Simulation summary

| formula | case | theory | remark | quadrupolar coupling constant of ⁹¹Zr [MHz] |
|---|---|---|---|---|
| m-zirconium(IV) oxide | C–C complex (C_{O}–C_{O}), charge -1, spin 1/2, on the O site with 4 Zr at a mean 2.21 Å and the O site with 3 Zr at a mean 2.09 Å, about C1 symmetry, nucleus: Zr with 5 O at 2.04 to 2.51 Å and 2 C at 2.14 to 2.18 Å, 2.18 Å from the atom with the most spin | PBEsol on HSE06 geometries | not checked against measurements; this charge is never the stable one | -58.7 |